Simulation summary

We ran PET-OMAD-S (machine-learned potential) on MnP-type NiSi (P = 15 GPa) and found that its lowest q = 0 optical phonon frequency ν_opt (minus sign if imaginary) is 175.4 cm⁻¹.
We ran DFT-LDA on half-Heusler LuPtBi and found that its lowest q = 0 optical phonon frequency ν_opt (minus sign if imaginary) is 123.5 cm⁻¹.
We ran Stillinger-Weber (force field) on Cd5ZnS5Se in P2 and found that its lowest q = 0 optical phonon frequency ν_opt (minus sign if imaginary) is 100.4 cm⁻¹.
When unstrained HfSiO4 (phase not stated) is measured, the electronic permittivity is 3.8. When HfSiO4 in F-43m, No. 216 (+2% isotropic strain within the (111) plane) is calculated with DFT (PBE), the lowest q = 0 optical phonon frequency ν_opt (minus sign if imaginary) is 81.33 cm⁻¹ and the ⟨ε_∞⟩ is 2.240.
When GeC in P3m1, No. 156 (-1.5% isotropic strain within the (0001) plane) is calculated with DFT (PBEsol), the lowest q = 0 optical phonon frequency ν_opt (minus sign if imaginary) is 101.8 cm⁻¹.
We ran vdW-DF2 on a sheet of CdI2 (+1% biaxial strain in its plane) and found that its lowest q = 0 optical phonon frequency ν_opt (minus sign if imaginary) is 40.47 cm⁻¹.
When wurtzite InN in P63mc (-0.5% uniaxial strain along [0001]) is calculated with AM05, the lowest q = 0 optical phonon frequency ν_opt (minus sign if imaginary) is 85.12 cm⁻¹.
When In2GaPAs2 in P-4m2 is calculated with DFT (PBEsol), the lowest q = 0 optical phonon frequency ν_opt (minus sign if imaginary) is 40.29 cm⁻¹.
When Sn5C3 in P-43m, No. 215 is calculated with PET-MAD-S 1.6 (machine-learned potential), the lowest q = 0 optical phonon frequency ν_opt (minus sign if imaginary) is 76.33 cm⁻¹.
We ran MACE-MPA-0 (machine-learned potential) on stannite-type Cu2ZnSnSe4 and found that its lowest q = 0 optical phonon frequency ν_opt (minus sign if imaginary) is 56.91 cm⁻¹.
We ran DFT (PBE) on Ruddlesden-Popper Ba2SnO4 (-3.6% isotropic strain within the (001) plane) and found that its lowest q = 0 optical phonon frequency ν_opt (minus sign if imaginary) is 93.83 cm⁻¹.
When cubic RbGeBr3 in Pm-3m is calculated with DFT (PBEsol) (remark: doubtful), the lowest q = 0 optical phonon frequency ν_opt (minus sign if imaginary) is 23.02 cm⁻¹.
We ran GFN1-xTB (tight binding) on InGa3N4 in P3m1 and found that its lowest q = 0 optical phonon frequency ν_opt (minus sign if imaginary) is 58.34 cm⁻¹.
When Zn4S3Se in P3m1, No. 156 is calculated with DFT (PBEsol), the lowest q = 0 optical phonon frequency ν_opt (minus sign if imaginary) is 45.81 cm⁻¹, the ⟨ε_∞⟩ is 6.347 and the isotropically averaged refractive index n(λ → ∞) is 2.519.
When LiMgPdCd in F-43m, No. 216 is calculated with DFT (PBE), the lowest q = 0 optical phonon frequency ν_opt (minus sign if imaginary) is 126.5 cm⁻¹.
When wurtzite GaAs in P6_3mc, No. 186 (ε_biax = +1.5% in the (0001) plane, all other strains zero) is calculated with DFT (PBEsol), the lowest q = 0 optical phonon frequency ν_opt (minus sign if imaginary) is 54.38 cm⁻¹.
We ran PET-OMAD-S (machine-learned potential) on a 2D sheet of WSSe (under an in-plane biaxial strain of +2.4%) and found that its lowest q = 0 optical phonon frequency ν_opt (minus sign if imaginary) is 193.7 cm⁻¹.
We ran EAM (force field) on NiPtAl5 in R3m, No. 160 (remark: doubtful: it relaxed to a cell whose proportions differ from the given one's by over 8%) and found that its lowest q = 0 optical phonon frequency ν_opt (minus sign if imaginary) is 44.38 cm⁻¹.
We ran SevenNet-0 (machine-learned potential) on Pt2Si in I4/mmm (remark: doubtful) and found that its lowest q = 0 optical phonon frequency ν_opt (minus sign if imaginary) is 125.4 cm⁻¹.
We ran GFN1-xTB (tight binding) on TlIn3N4 in P3m1, No. 156 and found that its lowest q = 0 optical phonon frequency ν_opt (minus sign if imaginary) is 41.10 cm⁻¹.
We ran DFT (PBE) on CsKClI in R3m, No. 160 and found that its lowest q = 0 optical phonon frequency ν_opt (minus sign if imaginary) is 48.42 cm⁻¹, its ⟨ε_∞⟩ is 2.598, its isotropically averaged refractive index n(λ → ∞) is 1.612 and its double refraction (n_e − n_o) is 0.000.
When YScN2 in P4/mmm, No. 123 (uniaxial strain ε = +1.6% along [110]) is calculated with rSCAN, the lowest q = 0 optical phonon frequency ν_opt (minus sign if imaginary) is -155.9 cm⁻¹.
We ran SevenNet-0 (machine-learned potential) on Sr2ZrPbO6 in P4mm, No. 99 and found that its lowest q = 0 optical phonon frequency ν_opt (minus sign if imaginary) is 25.57 cm⁻¹.
We ran DFT-LDA on GaAl3O6 in R3, No. 146 and found that its lowest q = 0 optical phonon frequency ν_opt (minus sign if imaginary) is 222.9 cm⁻¹.